First-principles data

At the HSE06+D3 level, C18H10Cl2N2 (P21/c) (remark: doubtful) shows an effective mass of electrons of 3.26 m_e.
At the mBJ level, SrB2PtO6 (R-3) (-1.2% biaxial strain in the (0001) plane) shows an effective mass of electrons of 2.16 m_e.